Calculated properties

compound  case  theory  remark  result
reactant complex of the gas-phase abstraction Rh(MeCp)(chd) + O → Rh(cyclo[CH2CHCHCHCHCH])(MeCp) + OH  triplet; chd: 1,3-cyclohexadiene  PW6B95-D3(BJ)//ωB97X-D3(BJ)  not checked against measurements  enthalpy at 298 K relative to the separated reactants -176.1 kJ/mol
non-crystalline In–Ga–Zn oxide with [In]:[Ga]:[Zn] = 2:1:3  In atom (bonded to 5 O; to 6 O without the defect; 2.50 Å from the defect) at an O vacancy (charge +2; the missing O was bonded to 3 In and 1 Zn; nearest metals In at 2.2 Å, Zn at 2.4 Å, In at 2.4 Å, In at 2.5 Å and Zn at 2.8 Å)  LAK on r²SCAN geometries  such values missed their lab check, which had only other elements; a learned potential made the glass  quadrupole coupling C_Q of ¹¹⁵In 187 MHz